Calculated properties

r²SCAN+rVV10 predicts that Pb3HfZr2S9 (No. 156) has a hole mass (harmonic mean over directions) of 0.773 m_e.

optB86b-vdW predicts that Ge3Si5 (No. 6) has a computed band gap of 0.2 eV.